DFT results

PBEsol run on L10 ZnPd (#123) finished: calculated band gap = 0.00 eV